{"formula": "ordered Cd0.4Zn0.6S0.8Se0.2", "sg": "Imm2", "xc": "PET-OMat-S (machine-learned potential)", "lowest optical-branch frequency at the BZ center (negative for an imaginary mode) [cm^-1]": 44.03, "orientation-averaged phonon thermal conductivity at 300 K [W/m·K]": 8.044, "Tr(κL)/3 at 300 K with zero isotopic mass variance [W/m·K]": 8.296}
{"formula": "Ba2CoAgC", "sg": "P4/mmm", "xc": "BLYP", "lowest optical-branch frequency at the BZ center (negative for an imaginary mode) [cm^-1]": 38.81}
{"formula": "Sc2SbBi", "sg": "P63/mmc", "case": "(0001) biaxial strain, ε = +1.5%", "xc": "DFT-PBEsol", "lowest optical-branch frequency at the BZ center (negative for an imaginary mode) [cm^-1]": 57.26}
{"formula": "Ta4CoSi", "sg": "I422", "xc": "DFT (LDA)", "lowest optical-branch frequency at the BZ center (negative for an imaginary mode) [cm^-1]": 91.27}
{"formula": "BaLaNi2P2", "sg": "P-3m1", "case": "constrained to the BaLaNi2As2 lattice", "xc": "DFT (r2SCAN)", "lowest optical-branch frequency at the BZ center (negative for an imaginary mode) [cm^-1]": 65.67}
{"formula": "Si3P4", "sg": "P63/m", "xc": "DFT-PBEsol", "lowest optical-branch frequency at the BZ center (negative for an imaginary mode) [cm^-1]": -163.5}
{"formula": "GaB2Sb3", "sg": "P3m1", "xc": "MACE-MPA-0 (machine-learned potential)", "lowest optical-branch frequency at the BZ center (negative for an imaginary mode) [cm^-1]": 51.53}
{"formula": "CaLa2Ir", "sg": "R-3m", "xc": "DFT-PBEsol", "lowest optical-branch frequency at the BZ center (negative for an imaginary mode) [cm^-1]": 50.69}
{"formula": "BaPdBi2O6", "sg": "R3", "xc": "DFT-PBEsol", "lowest optical-branch frequency at the BZ center (negative for an imaginary mode) [cm^-1]": 93.21}
{"formula": "V2Pb", "sg": "I4/mmm", "xc": "vdW-DF3-opt1", "lowest optical-branch frequency at the BZ center (negative for an imaginary mode) [cm^-1]": 143.6}
{"formula": "Mg8Cu2AlZn", "sg": "P422", "case": "uniaxially strained by +1% along [001], zero transverse strain", "xc": "SevenNet-l3i5 (machine-learned potential)", "lowest optical-branch frequency at the BZ center (negative for an imaginary mode) [cm^-1]": 91.15}
{"formula": "Ti8Mo2NiPt", "sg": "I4/mmm", "case": "+0.75% biaxial strain in the (100) plane", "xc": "PET-OMAD-S (machine-learned potential)", "lowest optical-branch frequency at the BZ center (negative for an imaginary mode) [cm^-1]": 17.88}